- GeCrTe3, sheet: PW91 largest spin moment on one atom 3.433 μB
- indium disilicate(110) (#12), 15.6 Å slab: PBE0@PBE calculated band gap 4.9 eV
- Na5Cl3Br2 (C2/m), (100) surface, 9.1 Å film: HSE06@PBE ionization energy 7.3 eV
- YCI (C2/m), sheet, 1 layer: PBE+D3(BJ) energy of formation -1.0 eV/atom
- SnSi5Ge6 (P3m1), neutral Ge vacancy (site 5 of 6), 36-atom cell: DFT-PBEsol mean outward shift of the defect site's first shell of neighbours -0.415 Å, largest shift of a host atom 0.831 Å
- MnPBr(100) (#29), 11.7 Å slab: DFT-PBE (remark: not the ground state) electron affinity 5.9 eV
- β-silicon nitride, C substitutional on N (CN) (site 1 of 2), 1 out of 16: HSE06@PBE calculated widest gap near the Fermi level 3.115 eV, calculated gap between filled and empty levels 1.912 eV, net spin moment of the cell 1 μB, largest spin moment on one atom 0.226 μB; vs observed: undoped Si3N4 (amorphous): band gap = 5.0 eV (approximate value)
- MoWO4, Cr substitutional on Mo (CrMo) in a sheet, 1 out of 6: AM05 (remark: doubtful) ionization energy 6.5 eV
- NbOBrI (C2): MACE-MPA-0+D3(BJ) (machine-learned potential) volume 26 Å³/atom
- VNiSi (F-43m), (110) surface, 5.7 Å film: AM05 largest spin moment on one atom 0.489 μB
- CsSbO2(001) (#15), 9.4 Å slab: HSE06@PBE ionization energy 5.1 eV
- MoW3O12 (#99), neutral Mo antisite on the W site (MoW) (site 3 of 3), 32-atom supercell, referenced to the pure elements: DFT-PBEsol (remark: doubtful) defect formation energy 1.0 eV
- NiCo3Si8 (#12), neutral Co vacancy (VCo) (site 1 of 2), 36-atom supercell, referenced to the pure elements: PET-OMat-S (machine-learned potential) defect formation energy 2.4 eV
- InGaAlP3 (Cm), (010) surface, 6.0 Å film: MS2 ionization energy 5.7 eV
- gamma-TiAl (P4/mmm), (110) surface, 8.0 Å film: DFT-PBE surface energy 1.7 J/m2
- HfZr2SeS5, sheet: DFT-PBEsol energy of formation -1.5 eV/atom
- FeB-type titanium monosilicide(001) (#62), 5.0 Å slab: PET-OMAD-S (machine-learned potential) surface energy 2.4 J/m2
- InAl2ScY2N6 (#12): DFT (r2SCAN) mean electron mass 0.44 m_e
- Janus PtSSe (#156): LDA (VWN) mean Fermi velocity 4.123 10⁵ m/s
- GaInTi6 (#187): PW91 density of states within about 0.4 eV of the Fermi level 1.099 states/eV per atom
- 1H-CaAlSi (P-6m2): DFT-PBE volume 22 Å³/atom
- potassium dithioferrate (#15): DFT (LDA) calculated widest gap near the Fermi level 0.309 eV, calculated gap between filled and empty levels 0.309 eV; vs observed: band gap = 0.35 eV
- CdAg4SrO4 (#5), neutral Ag vacancy (VAg) (site 1 of 2), 30-atom supercell, referenced to the pure elements: DFT (r2SCAN) (remark: doubtful: it includes the strain energy of another functional's geometry) defect formation energy 1.5 eV
- Nb2TiCN2 (#107), neutral native N interstitial (N_i), 30-site supercell: DFT-PBE largest shift of a host atom 0.443 Å
- Ti3MoAl8 (Imm2), neutral Al vacancy (site 6 of 8), 24-atom cell, from the pure elements: MACE-MPA-0 (machine-learned potential) defect formation energy 1.7 eV
- GaMoMg14 (#38), neutral interstitial H atom (H_i), 32-atom supercell, referenced to the pure elements: DFT-PBEsol defect formation energy -0.5 eV
- 3C-silicon carbide(110) (#216), slab thickness 9.3 Å, H-passivated: DFT-PBEsol surface energy relative to the bulk and H2 molecules -0.043 J/m²
- Al2O3 (R-3): DFT-PBE (remark: doubtful: it includes the strain energy of another functional's geometry) energy of formation -2.9 eV/atom; vs observed: Al2O3 (phase not stated): formation enthalpy = -1676 kJ/mol (298.15 K)
- TiHf2CN2(010) (#44), 9.0 Å slab: DFT (r2SCAN) density of states within about 0.2 eV of the Fermi level 0.250 states/eV per atom
- SnSi7 (#215): BLYP calculated widest gap near the Fermi level 0.381 eV, calculated gap between filled and empty levels 0.381 eV
- SnPbSSe(11-20) (#160), 6.4 Å slab: PBE0@PBE ionization energy 5.0 eV
- MnP-type palladium monosilicide: DFT-PBE energy of formation -0.5 eV/atom; vs observed: formation enthalpy = -57.8 kJ/mol